formula, case, method, shortest Au–N distance among the neighbors of Au and of its initial site [Å], radial force constant for the shortest Au–N contact (counting N atoms neighbouring Au or its unrelaxed site) [eV/Å²], d(Au–N) for the 2nd closest N neighboring Au or its starting site [Å], longitudinal force constant between Au and the 2nd nearest of the N atoms neighboring it or its starting site [eV/Å²], "3rd shortest Au–N distance, counting neighbors of Au and of its unrelaxed position [Å]", stretching constant k(Au–N) for the 3rd nearest N among atoms neighboring Au or its starting site [eV/Å²]
β-silicon nitride, "Au atom occupying a Si lattice site, q = -3, Au displaced from the lattice site after relaxation", HSE06, 2.01, 15.8, 2.05, 13.6, 2.24, 5.4